{"formula": "bare W(110) slab", "case": "reaction C8H17S* + H2O → OctSH + OH* at a full inhibitor layer of 1-octanethiol (bound by OctSH → C8H17S* + ½ H2; 6.1 per nm²), 1.48 nm² cell, gas at 10 Pa", "xc": "transition-state theory on r²SCAN+rVV10", "remark": "this method missed its lab check on layers' densities and losses; a higher saddle may lie on the way; other bonds change too", "log10 of the net turnover frequency in s⁻¹ at 150 °C, neglecting competing reactions": -17.1, "log10 of the net turnover frequency in s⁻¹ at 250 °C, neglecting competing reactions": -12.1, "log10 of the net turnover frequency in s⁻¹ at 350 °C, neglecting competing reactions": -8.9, "log10 of the net turnover frequency in s⁻¹ at 450 °C, neglecting competing reactions": -6.9}